Formula & Space group & System & Theory & Density of states within about 0.4 eV of the Fermi level [states/eV per atom] \\
\hline
Zr4MoC5 & R-3m & neutral Mo-on-Zr antisite (site 1 of 2), 30-atom cell & r2SCAN & 0.261 \\